Simulation summary

At the rigid-ion Morse (force field) level, cubic ordered Ba0.75Ca0.25O (Pm-3m) (remark: doubtful: the cell and its end members may not have kept one structure) shows an energy of mixing ΔE_mix (reference states: BaO and CaO, both in space group Fm-3m) of 122.3 meV per atom. At the r²SCAN level, orthorhombic ordered KNa0.5Li0.5S0.5Se0.5 (Pmm2) ((100) plane strained biaxially by +0.5%) shows a static ε_r of 10.1. At the PET-MAD-S 1.6 (machine-learned potential) level, cubic Y2PtPd (Fm-3m) shows a compression modulus of 83 GPa. According to GGA-PBEsol, tetragonal ordered AlP0.25As0.75 (P-4m2) has a conduction-band effective mass of 0.30 m_e. According to r2SCAN+D3(BJ), LuHgOS (Cmme) has a DOS within ~0.2 eV of E_F of 0.619 states/eV per atom. At the GGA-PBEsol level, AgNi2Ga (P4/mmm) shows a C33 of 220.9 GPa, a C44 of 108.5 GPa, a Poisson's ratio (Voigt–Reuss–Hill average) of 0.319, a polycrystalline P-wave velocity of 5.258 km s⁻¹, a transverse wave speed c_T in a polycrystalline solid of 2.713 km s⁻¹ and a Debye temperature Θ_D from the average sound velocity of 388.3 K. At the GGA-PBEsol level, tetragonal Au5Ag (P4/mmm) shows a lowest zone-center optical phonon frequency (negative if imaginary) of 39.13 1/cm. According to HISS, rhombohedral ordered PbSe0.8Te0.2 (R-3m) has a computed minimum direct energy gap of 0.950 eV. At the HSE level, rhombohedral ScInSe2 (R-3m) shows a computed minimum direct energy gap of 1.333 eV. According to GGA-PBEsol, rhombohedral CaLa2Ru (R-3m) has a volume of 33.9 Å^3/atom. According to r²SCAN, InGeGaTe3 (I4mm) (+2% biaxial strain in the (100) plane, other dimensions held) has an average nearest-neighbor distance of 2.884 Å, a shortest Ge nearest-neighbour distance of 2.761 Å and a longest Ge–X distance (X = first-shell neighbor) of 3.014 Å. At the GGA-PBEsol level, monoclinic Pb2CaMoO6 (C2/m) shows a volume of 13.9 Å^3/atom.